When the point defect V_S[0] (next to 4 Cd) in MgCd₅S₂Se₄ (R3) (24 atoms per supercell, pure elements as reference) is calculated with LDA (remark: doubtful: it includes the strain energy of another functional's geometry), the defect formation energy is 3.30 eV.
When the point defect V_Cu[0] in LaCuZnGa₂ (I4̄m2) (25 atoms per supercell, pure elements as reference) is calculated with HSE06 (remark: doubtful: it includes the strain energy of another functional's geometry), the defect formation energy is 1.16 eV.
We ran HSE06 on the point defect V_Te[0] (site 2 of 4) in Mg₃Zn₅Se₄Te₄ (Pm) (32 atoms per supercell, pure elements as reference) and found that its defect formation energy is 3.45 eV.
We ran LDA on the point defect Gaᵢ[0] in In₄Ga₄S₃Se₅ (P3m1) (48 atoms per supercell, pure elements as reference) (remark: doubtful: it includes the strain energy of another functional's geometry) and found that its defect formation energy is 0.82 eV.
We ran r²SCAN on a neutral Ge interstitial in GeNb2SiSb2 (P-4m2) (24-atom cell, from the pure elements) and found that its defect formation energy is 5.30 eV.
We ran optPBE-vdW on a neutral In-on-Ga antisite in Ba3In3Ga2 (P63/mmc) (32-atom cell, from the pure elements) (remark: doubtful: it includes the strain energy of another functional's geometry) and found that its defect formation energy is 0.03 eV.
We ran PBEsol on the point defect V_Mn[0] in MnPt₅P (P4/mmm) (28 atoms per supercell, pure elements as reference) and found that its defect formation energy is 2.25 eV.
We ran MACE-MPA-0 (machine-learned potential) on the point defect Cu_Al[0] (site 1 of 4) in WMoCuAl₉ (P312) (36 atoms per supercell, pure elements as reference) and found that its defect formation energy is 0.27 eV.